Simulation summary

Q: What does LDA give for orthorhombic Fe-Co-Ni compound Fe4Co3Ni [No. 65] (-1.5% biaxial strain parallel to (001))?
A: The net magnetization is 2.00 μB/atom.

Task: estimate the GGA-PBE result for monoclinic NiCrAs2Se6 [No. 5] (at p = 4 GPa).
Answer: net magnetization 0.20 μB/atom

Task: estimate the PBEsol+U result for cubic CsNaMnF6 (cesium sodium manganese fluoride) [No. 216].
Answer: net magnetization 0.33 μB/atom

Q: What does GGA-PBE give for monoclinic Fe-Ir-Pt-Ni compound FeIrPtNi [No. 10] (remark: not the ground state)?
A: The net magnetization is 1.03 μB/atom.

Q: What does GGA-PBEsol give for tetragonal Cu2MnGaTe4 (copper manganese gallium telluride) [No. 82] (-0.8% biaxial strain parallel to (001))?
A: The net magnetization is 0.50 μB/atom.

Q: What does r²SCAN give for trigonal VI2 (vanadium iodide) [No. 164]?
A: The net magnetization is 1.00 μB/atom.

Task: estimate the GGA-PBEsol result for trigonal Ir-Rh-Co compound IrRhCo2 [No. 156].
Answer: net magnetization 0.83 μB/atom

Q: What does r²SCAN give for FeO [Fm-3m] (+3.38% shear strain between [110] and [001])?
A: The net magnetization is 2.00 μB/atom.